TaSi₅C₆ (space group P3m1), B_{C} defect (site 3 of 6), 1 in 24 | r²SCAN | DOS near EF (about ±0.4 eV) 0.184 states/eV per atom
Zr3CN2 (space group I4/mmm), neutral N vacancy, 30-atom cell | PBEsol | DOS near EF (about ±0.4 eV) 0.263 states/eV per atom
CsCl-type NiAl, Zn_{Ni} defect, 1 in 16 | PBEsol | DOS near EF (about ±0.4 eV) 0.392 states/eV per atom
TaMo₃Se₈, V_{Se}⁰ defect (site 2 of 4) in a sheet, 36-atom cell | PBEsol | DOS near EF (about ±0.4 eV) 0.462 states/eV per atom
Pt₂Al₃ (space group P3̄m1), V_{Al}⁰ defect (11-fold site), under -0.8% of biaxial strain in the (0001) plane, 30-atom cell | PBE | DOS near EF (about ±0.4 eV) 0.257 states/eV per atom
MoAl2 (space group P4/mmm), under +0.75% of biaxial strain in the (001) plane | r²SCAN | DOS near EF (about ±0.4 eV) 0.420 states/eV per atom
NbWO₄ (space group P6̄m2) | BLYP (remark: doubtful) | DOS near EF (about ±0.4 eV) 0.328 states/eV per atom
ErYFe₄ (space group F4̄3m) | PBE | DOS near EF (about ±0.4 eV) 1.637 states/eV per atom | spin polarization near EF -50.10 % | largest local spin magnetic moment μ_spin 2.451 μB
NbSiC2 (space group P63mc), neutral Nb vacancy, 32-atom cell | PBE | DOS near EF (about ±0.4 eV) 0.295 states/eV per atom
Ag₃Pd (space group Pm3̄m) | PBEsol | DOS near EF (about ±0.4 eV) 0.283 states/eV per atom
Si₅C (space group I4̄m2), Cuᵢ⁰ defect, 30-atom cell | GFN1-xTB (tight binding) | DOS near EF (about ±0.4 eV) 0.241 states/eV per atom
NbSSe (space group R3m), P_{S} defect, 8.33% P | PBE+D3(BJ) | DOS near EF (about ±0.4 eV) 0.566 states/eV per atom
TiMo₃C₂N₂ (space group P3̄m1), Ge_{C} defect, 1 in 8 | r²SCAN | DOS near EF (about ±0.4 eV) 0.348 states/eV per atom
CdFeO₂ (space group R3̄m), V_{O}⁰ defect, 28-atom cell | PBEsol | DOS near EF (about ±0.4 eV) 0.495 states/eV per atom | spin polarization near EF -92.00 % | M_tot per cell 28.01 μB | largest local spin magnetic moment μ_spin 3.774 μB
LaPd₂In (space group P6₃/mmc) | PBEsol | DOS near EF (about ±0.4 eV) 0.530 states/eV per atom
BaTaNb₂O₆ (space group Amm2), V_{O}⁰ defect (next to 2 Nb and 2 Ta), 30-atom cell | r²SCAN | DOS near EF (about ±0.4 eV) 0.304 states/eV per atom
LiB2C4 (space group Cmmm), neutral B vacancy, 28-atom cell | PBE | DOS near EF (about ±0.4 eV) 0.117 states/eV per atom
IrPdGe (space group P4/nmm), V_{Ir}⁰ defect, 24-atom cell | LDA | DOS near EF (about ±0.4 eV) 0.629 states/eV per atom
NbPt₂Si₃ (space group Pmc2₁), V_{Pt}⁰ defect (10-fold site), 24-atom cell | LDA | DOS near EF (about ±0.4 eV) 0.367 states/eV per atom
PdPb2 (space group I4/mcm), Pt substituting for Pd, 12.5% Pt | PBEsol | DOS near EF (about ±0.4 eV) 0.452 states/eV per atom
Sr2Sc2CAs2 (space group P-6m2), neutral Sr vacancy, 28-atom cell | LDA | DOS near EF (about ±0.4 eV) 0.428 states/eV per atom
TaWSi2C4 (space group P3m1), neutral C vacancy (next to 3 Ta and 1 W), 32-atom cell | PBE | DOS near EF (about ±0.4 eV) 0.321 states/eV per atom
TiNbSi4 (space group F222), Hf substituting for Ti, 1 in 6 | r²SCAN | DOS near EF (about ±0.4 eV) 0.253 states/eV per atom
Nb2W2S5Se3 (space group P3m1) | GFN1-xTB (tight binding) | DOS near EF (about ±0.4 eV) 0.558 states/eV per atom
Pt₁₀In₂AsP (space group Pmmm), Ga_{Pt} defect (site 5 of 5), 10% Ga | optB88-vdW | DOS near EF (about ±0.4 eV) 0.331 states/eV per atom
IrPt₃Al₆ (space group P3m1), V_{Pt}⁰ defect (site 1 of 3), 30-atom cell | PBE | DOS near EF (about ±0.4 eV) 0.266 states/eV per atom
Al₂Ga₄As₃I₃ (space group Cm) | LDA | DOS near EF (about ±0.4 eV) 0.181 states/eV per atom
GeSSe (space group P-3m1), Hf substituting for Ge (next to 6 S), 1 in 8 | LDA | DOS near EF (about ±0.4 eV) 0.245 states/eV per atom
Ti₂CrN₃ (space group Immm) | PBE | DOS near EF (about ±0.4 eV) 0.386 states/eV per atom | spin polarization near EF -14.60 % | largest local spin magnetic moment μ_spin 2.112 μB
NbSi₂ (space group P3₂12), V_{Nb}⁰ defect, 27-atom cell | rev-vdW-DF2 | DOS near EF (about ±0.4 eV) 0.325 states/eV per atom
CaNi₄PbSi₂ (space group P6̄m2), Fe_{Ni} defect (7-fold site), 1 in 16 | PBEsol | DOS near EF (about ±0.4 eV) 0.626 states/eV per atom
V₆HgGe (space group Pm3̄) | PBE (remark: doubtful) | DOS near EF (about ±0.4 eV) 1.381 states/eV per atom